ordered Mg0.5Cd0.25Zn0.25Se0.75S0.25 [No. 38] | DD-r2SCANH | calculated electronic band gap: 3.5 eV